Within rev-vdW-DF2, monoclinic Zn4Pd6SnPb (#12) is found to have a density of states within about 0.4 eV of the Fermi level of 0.398 states/eV per atom.
monoclinic In3Ga5C6 (#6) was studied in PBEsol, where its density of states within about 0.4 eV of the Fermi level equals 0.087 states/eV per atom.
Within r2SCAN, TiNiSi-type TiPtGe (-2.25% biaxial strain in the (001) plane) (remark: doubtful: the average over energy may be far from the value at the Fermi level itself, and can even change the other way) is found to have a density of states within about 0.4 eV of the Fermi level of 0.394 states/eV per atom.
Within vdW-DF2, trigonal FeCu3C6N6 (#162) is found to have a density of states within about 0.4 eV of the Fermi level of 0.486 states/eV per atom, a spin polarisation near the Fermi level of -34.63 % and a largest spin moment on one atom of 0.542 μB.
Within PBEsol, cubic ZrP12 (#225) is found to have a density of states within about 0.4 eV of the Fermi level of 0.855 states/eV per atom.
tetragonal PtIn2 (#140) was studied in LDA (VWN)+SOC, where its density of states within about 0.4 eV of the Fermi level equals 0.413 states/eV per atom.
tetragonal Ta12Os3Ir (#139) was studied in BEEF-vdW, where its density of states within about 0.4 eV of the Fermi level equals 0.568 states/eV per atom.
rhombohedral TaIr3O8 (#148) was studied in PBEsol, where its density of states within about 0.4 eV of the Fermi level equals 0.413 states/eV per atom, its shear modulus (Hill average) equals 120.0 GPa, its Young's modulus (Hill average) equals 319.7 GPa, its elastic constant C11 equals 492.2 GPa, its elastic constant C12 equals 179.0 GPa and its elastic constant C13 equals 283.0 GPa.
monoclinic AgSnZnMnSe4 (#5) (spins 120° spiral) was studied in PBEsol, where its density of states within about 0.4 eV of the Fermi level equals 0.301 states/eV per atom, its largest spin moment on one atom equals 3.816 μB and its energy relative to the parallel start equals 82.62 meV per Mn atom.
Within SCAN, cubic ReNiSn (#215) (at 20 GPa) is found to have a density of states within about 0.4 eV of the Fermi level of 0.746 states/eV per atom, a spin polarisation near the Fermi level of 12.91 % and a largest spin moment on one atom of 0.580 μB.
Lu2Fe17 (R-3m) was studied in BEEF-vdW, where its density of states within about 0.4 eV of the Fermi level equals 1.125 states/eV per atom, its spin polarisation near the Fermi level equals -2.74 % and its largest spin moment on one atom equals 2.499 μB.
trigonal Mn3NbZn8 (#156) was studied in r2SCAN, where its density of states within about 0.4 eV of the Fermi level equals 0.442 states/eV per atom, its spin polarisation near the Fermi level equals -16.66 % and its largest spin moment on one atom equals 4.038 μB.
trigonal Sc9Al3O2 (#164) (-1.2% uniaxial strain along [11-20]) was studied in r2SCAN (remark: doubtful: the average over energy may be far from the value at the Fermi level itself, and can even change the other way), where its density of states within about 0.4 eV of the Fermi level equals 0.845 states/eV per atom.
Within MS1, orthorhombic Y6AgIn5 (#65) is found to have a density of states within about 0.4 eV of the Fermi level of 0.607 states/eV per atom.
monoclinic neptunium disilicide (#15) was studied in PBEsol, where its density of states within about 0.4 eV of the Fermi level equals 1.821 states/eV per atom and its largest spin moment on one atom equals 3.306 μB.
Within r2SCAN, orthorhombic Ti3WAlCo (#38) is found to have a density of states within about 0.4 eV of the Fermi level of 0.717 states/eV per atom, a spin polarisation near the Fermi level of 15.20 % and a largest spin moment on one atom of 1.604 μB.
CdPbCu4O6 (Pmm2) (on the lattice of CaCdCu4O6) was studied in PBEsol+U, where its density of states within about 0.4 eV of the Fermi level equals 0.346 states/eV per atom.
monoclinic Ta4ReSe10 (#8) was studied in r2SCAN, where its density of states within about 0.4 eV of the Fermi level equals 0.397 states/eV per atom.
rhombohedral BaPb3 (#166) (-1.6% biaxial strain in the (0001) plane) was studied in PBEsol, where its density of states within about 0.4 eV of the Fermi level equals 0.482 states/eV per atom, its energy relative to the unstrained cell equals 3.929 meV/atom and its mean in-plane stress, positive in tension equals -1.173 GPa.
Within r2SCAN, BaNi2Zn3 (Cmcm) (+1.12% shear strain between [001] and [010]) is found to have a density of states within about 0.4 eV of the Fermi level of 0.549 states/eV per atom, an energy relative to the unstrained cell of 0.322 meV/atom and a shear stress of 0.526 GPa.
Within PBEsol, TaW2AlC2 (P63/mmc) is found to have a density of states within about 0.4 eV of the Fermi level of 0.497 states/eV per atom.
Within PBEsol, Ta6TiV3Ag2 (I4mm) is found to have a density of states within about 0.4 eV of the Fermi level of 1.151 states/eV per atom.
orthorhombic Fe3Pd5 (#65) (spins alternating (100) planes) was studied in PBEsol, where its density of states within about 0.4 eV of the Fermi level equals 0.909 states/eV per atom, its largest spin moment on one atom equals 3.172 μB and its energy relative to the ferromagnetic start equals 23.01 meV per Fe atom.
Within r2SCAN, NiCo5Ge3 (P63/mcm) (at 2 GPa) is found to have a density of states within about 0.4 eV of the Fermi level of 0.755 states/eV per atom, a spin polarisation near the Fermi level of -10.69 % and a largest spin moment on one atom of 1.372 μB.
monoclinic Ba3Sr2CaPd3Ag3 (#5) (+2% biaxial strain in the (100) plane, other dimensions held) was studied in r²SCAN+rVV10, where its density of states within about 0.4 eV of the Fermi level equals 0.485 states/eV per atom, its energy relative to the unstrained cell equals 5.794 meV/atom and its mean in-plane stress, positive in tension equals 1.464 GPa.
Within r2SCAN, cubic SrMn7O12 is found to have a density of states within about 0.4 eV of the Fermi level of 0.150 states/eV per atom, a spin polarisation near the Fermi level of 99.97 % and a largest spin moment on one atom of 3.850 μB.
tetragonal Pd9CuSn2 (#123) was studied in MS2, where its density of states within about 0.4 eV of the Fermi level equals 0.793 states/eV per atom.
V6MnCo (Cmmm) (at 2.5 GPa) was studied in r²SCAN+rVV10, where its density of states within about 0.4 eV of the Fermi level equals 0.820 states/eV per atom.
orthorhombic MnGa2SbO8 (#65) (at 20 GPa) was studied in v2-sregTM, where its density of states within about 0.4 eV of the Fermi level equals 0.187 states/eV per atom, its spin polarisation near the Fermi level equals 76.12 % and its largest spin moment on one atom equals 2.192 μB.
trigonal NbW2MoSe8 (#156) was studied in r²SCAN+rVV10, where its density of states within about 0.4 eV of the Fermi level equals 0.224 states/eV per atom, its shear modulus (Hill average) equals 33.50 GPa, its Young's modulus (Hill average) equals 82.33 GPa, its elastic constant C11 equals 183.4 GPa, its elastic constant C12 equals 47.56 GPa and its elastic constant C13 equals 10.99 GPa.
orthorhombic TaW3Se8 (#25) (-1.6% biaxial strain in the (010) plane) was studied in r²SCAN+D3(BJ) (remark: doubtful: the average over energy may be far from the value at the Fermi level itself, and can even change the other way), where its density of states within about 0.4 eV of the Fermi level equals 0.263 states/eV per atom.
Within rVV10, trigonal MnNb2S4Se2 (#156) (spins alternating (10-10) planes) is found to have a density of states within about 0.4 eV of the Fermi level of 0.559 states/eV per atom, a largest spin moment on one atom of 2.530 μB and an energy relative to the ferromagnetic start of -172.0 meV per Mn atom.